DFT results

We ran DFT-PBEsol on cubic LiInPtSn (F-43m) (remark: without LO-TO splitting) and found that its highest Γ-point phonon frequency is 279 cm-1.
Experiment gives unstrained C (hexagonal graphite, P63/mmc) a highest zone-centre phonon of 1588 cm⁻¹ (298 K, E1u mode, infrared-active, infrared reflectance). When graphite (carbon) (P6$_{3}$/mmc) (ε$_{biax}$ = -1% in the (0001) plane) is calculated with r2SCAN+rVV10 (remark: without LO-TO splitting), the highest Γ-point phonon frequency is 1661 cm-1.